Simulation summary

| Crystal | Space group | Method | Formation energy [eV/atom] |
|---|---|---|---|
| NdPdAg4As2 | P21/m | r2SCAN meta-GGA | -0.49 |
| LiCuF6 | R-3 | r2SCAN meta-GGA | -1.55 |
| PdSeIBr | P-1 | r2SCAN+rVV10 | -0.27 |
| NaScSi2O6 | Pbcn | r2SCAN meta-GGA | -3.15 |
| FeW2N5 | C2221 | r2SCAN meta-GGA | -0.14 |
| La2NiSb2 | P63/mmc | r2SCAN meta-GGA | -1.18 |
| CsNiWCl6 | P3m1 | r2SCAN+U+rVV10 | -1.33 |
| ThNi2Al3 | P6/mmm | r2SCAN meta-GGA | -0.67 |